DFT results

We ran PBE+D3 on a CaHgF4(100) slab in Cmmm (10.9 Å thick film) and found that its CBM depth below vacuum is 5.63 eV.
We ran DFT (LDA) on an YP(001) slab in Fm-3m (16.8 Å thick film) and found that its work function Φ is 4.39 eV.
We ran PBE+D3(BJ) on a Si2GeN4(010) slab in P21/m (4.4 Å thick film) and found that its IP is 5.89 eV.
When InAlO3 in C2/m is calculated with AM05, the E_form is -2.19 eV per atom.
When InAlPAs in R3m is calculated with PET-MAD-S 1.6 (machine-learned potential), the E_form is -0.49 eV per atom.
When a HfZrO4(010) slab in P21/m (3.6 Å thick film) is calculated with DFT-PBE, the CBM depth below vacuum is 2.46 eV.
We ran DFT-PBE on a substitutional indium impurity at the cadmium site (In_Cd) in CdAl2O4 in I41/amd (1 of 4 replaced) (remark: doubtful) and found that its net spin magnetic moment per cell is 0.115 Bohr magnetons and its highest spin moment of any atom is 0.023 Bohr magnetons.
When a RuPtGeSi(001) slab in P21 (4.9 Å thick film) is calculated with PET-OMat-S (machine-learned potential), the surface energy γ is 1.06 J m-2.
We ran WC on the (100) surface of CoFe in Cmmm (4.2 Å film) and found that its electronic density of states near the Fermi level (within about 0.2 eV) is 1.320 states/eV per atom, its spin polarization around the Fermi energy is -76.45 % and its highest spin moment of any atom is 2.827 Bohr magnetons.
When a Ni3Sn2Bi2(001) slab in C2/m (10.4 Å thick film) is calculated with DFT (LDA), the theoretical VBM–CBM gap is 0.00 eV.
When the (110) surface of chalcopyrite CuGaSe2 in I-42d (10.1 Å film) is calculated with DFT-PBE, the theoretical Eg^dir is 0.907 eV. In experiments on bulk CuGaSe2 (chalcopyrite, I-42d), the band gap is 1.67 eV (direct).
When a B20 NiSi(001) slab (6.7 Å thick film) is calculated with DFT (LDA), the work function Φ is 4.73 eV. In the lab, NiSi (Pnma) shows a work function of 4.82 eV.
We ran DFT-PBE on RhCo in P-6m2 and found that its E_form is 0.04 eV per atom.
We ran DFT-PBE on a NaCaLaI6(11-20) slab in P312 (7.9 Å thick film) and found that its CBM depth below vacuum is 3.87 eV.
We ran DFT-PBEsol on Ga2AsN in Cm and found that its theoretical VBM–CBM gap is 0.41 eV.
When a substitutional tin impurity at the arsenic site (Sn_As) in LiFeAs in P4/nmm (1 of 8 replaced) is calculated with MACE-MPA-0 (machine-learned potential), the energy of substitution is 1.50 eV.
We ran PBE0@PBE on a sheet of Ga2TeSe (remark: doubtful) and found that its IP is 5.78 eV.
We ran DFT-PBE on a Fe(111) slab in Fm-3m (21.6 Å thick film) (remark: doubtful: it includes the strain energy of another functional's geometry) and found that its surface energy γ is 2.78 J m-2. In the lab, Fe (phase not stated) shows a mean surface energy of 1.95 J/m² (crystal-vapor).
When the (0001) surface of corundum-type Ti2O3 in R-3c (4.6 Å film) is calculated with DFT-r2SCAN, the surface energy γ is 1.31 J m-2.
When Bi2Sb2S3Te3 in Cm is calculated with PET-OMAD-S (machine-learned potential), the lowest zone-centre optic mode frequency (negative when imaginary) is -34.21 cm^-1.
We ran AM05 on a substitutional zirconium impurity at the chromium site (Zr_Cr) in CrH2 in Fm-3m (1 of 8 replaced) (remark: not the ground state; doubtful: it includes the strain energy of another functional's geometry) and found that its energy of substitution is -1.49 eV.
When a CuP2(001) slab in P21/c (13.7 Å thick film) is calculated with DFT-HSE06 (remark: doubtful: the step to a band edge, which was taken from another method's bands, may not hold here), the IP is 5.61 eV.
We ran HSE06@PBE on a sheet of 1T-SnS2 (1 monolayer) and found that its CBM depth below vacuum is 4.94 eV. When SnS2 (P-3m1) is measured, the electron affinity is 4.16 eV (single crystal, 300 K, slight surface contamination, possible band bending, XPS and IPES).
We ran rev-vdW-DF2 on AlVC2 in P3m1 (remark: doubtful: it includes the strain energy of another functional's geometry) and found that its E_form is 0.08 eV per atom.
We ran DFT-PBE on WZr2TiN4 in P4/mmm and found that its electronic density of states near the Fermi level (within about 0.4 eV) is 0.485 states/eV per atom.
When a ScPdZnAl(110) slab in F-43m (11.3 Å thick film) is calculated with DFT-PBEsol, the theoretical VBM–CBM gap is 0.00 eV.
When In substituting for Zn in CdZnSe2 in R3m (1 in 7) is calculated with RPBE (remark: doubtful: it includes the strain energy of another functional's geometry), the energy of substitution is 0.79 eV.
We ran PBE+D3(BJ) on a neutral missing selenium atom (V_Se) (site 1 of 3) in In4Se3S in P3m1 (supercell size: 32 atoms) and found that its mean outward displacement of first-shell atoms from the defect site is -0.261 Å and its greatest distance moved by any host atom is 0.266 Å.
When a NiAl3(010) slab in C2/m (8.3 Å thick film) is calculated with DFT (LDA), the work function Φ is 4.34 eV.
We ran MACE-MPA-0 (machine-learned potential) on RuIr in P-6m2 and found that its volume per atom is 14.1 Å³ per atom.
When a (11-20) film of NaBiS2 (~8 Å thick ({110} of the parent cubic lattice), outermost Bi replaced by Y) is calculated with DFT-HSE06, the CBM depth below vacuum is 2.03 eV.
When a sheet of SnZnS2 is calculated with WC (remark: doubtful), the IP is 6.08 eV.